{"formula": "amorphous In-Ga-Zn oxide (In:Ga:Zn = 1:2:1)", "case": "O atom (bonded to 2 In and 2 Zn at 1.99 to 2.23 Å), defect-free, quenched sample 3", "xc": "LAK on r2SCAN geometries", "remark": "such values missed their lab check; a learned potential made the glass", "quadrupole coupling C_Q of ¹⁷O [MHz]": -2.41}
{"formula": "the gas-phase dissociative electron attachment e⁻ + Co(CO)3(NO) → Co(CO)3⁻ + NO", "xc": "r2SCAN-D4//ωB97X-D3(BJ)", "remark": "not checked against measurements; the double hybrid and the other functionals disagree", "thermochemical threshold energy at 0 K [eV]": 0.51}
{"formula": "ionizing electron–HONO collision producing NO + OH⁺ + 2e in the gas phase", "case": "parent molecule: nitrous acid", "xc": "B2GP-PLYP-D3(BJ)//ωB97X-D3(BJ)", "remark": "this method's mean absolute error is over its lab check's limit", "thermochemical threshold energy at 0 K [eV]": 14.85}
{"formula": "SiGe:Bi (F-43m, N_Bi = 7.3×10²⁰ cm⁻³, 3.12% of Ge sites)", "case": "ordered alloy, periodically repeated neutral dopants, lattice constants fixed at the undoped r2SCAN values, no SOC", "xc": "HSE06 on r2SCAN geometries", "remark": "this method missed its lab check", "optical effective mass (undoped host with as many electrons in rigid bands) [m_e]": 0.361, "unscreened plasma energy (undoped host with as many electrons in rigid bands) [eV]": 1.67}
{"formula": "α-cristobalite SiO2(101) terminated by 4.9 non-geminal single silanol groups per nm²", "case": "reaction O-Hf(MeCp)2(OMe)* + H2O → O-Hf(MeCp)(OH)(OMe)* + MeCpH (co-reactant's ligand exchange; following O-H* + Hf(MeCp)2Me(OMe) → O-Hf(MeCp)2(OMe)* + CH4; the grafted Hf is bonded to one O of the surface), 1.63 nm² slab cell", "xc": "r2SCAN+rVV10", "zero-point correction to the activation barrier (from the adsorbed state) [eV]": -0.17, "zero-point correction to the transition-state energy (relative to the separated reactants) [eV]": -0.05, "zero-point correction to the adsorption energy before reaction [eV]": 0.12, "zero-point correction to the reaction energy (from the separated reactants to the separated products) [eV]": -0.02}
{"formula": "H interstitial in amorphous In-Zn-O (In:Zn = 1:3)", "case": "structure 1, 153 atoms per cell", "xc": "r2SCAN + transition-state theory", "remark": "a learned potential made the glass; the activation energy is too high, to judge by measurements", "activation energy of the defect's diffusivity (charge +1, 100 to 400 °C) [eV]": 1.08, "log10 of the diffusivity's Arrhenius prefactor in cm²/s (charge +1, 100 to 400 °C)": -1.7}
{"formula": "reaction MoCl* + H* → Mo* + HCl* on Mo/Si-terminated tetragonal MoSi2(110)", "xc": "RPBE//rev-vdW-DF2", "remark": "this method puts whole depositions too far uphill", "reaction energy (each species adsorbed separately) [eV]": 1.99}
{"formula": "low-density amorphous InGaZnO4 (4.75 g/cm³)", "case": "H that isn't a hydroxyl's at interstitial H (charge 0; with a neutral H atom or a hole on O)", "xc": "HSE06 on r2SCAN geometries", "remark": "a learned potential made the glass; such forms are almost never the stable ones; some sites aren't minima in HSE06; most sites ionize in HSE06", "isotropic ¹H hyperfine coupling (mean over 7 sites) [MHz]": 878, "isotropic ¹H hyperfine coupling (lowest of 7 sites) [MHz]": 604, "isotropic ¹H hyperfine coupling (highest of 7 sites) [MHz]": 1178, "scatter (1σ) of the isotropic ¹H hyperfine coupling (over 7 sites) [MHz]": 210}